C interstitial solute at the 70° (10 -6 -4 1)/(8 -6 -2 -9) asymmetric GB in hcp-Ru, MLIP stability rank 3/94 (rank 1 most stable), solute coverage 0.99 atoms/nm²
functional: RPBE
remark: not checked against measurements
segregation energy relative to the most stable bulk Ru site (negative = bound): -1.36 eV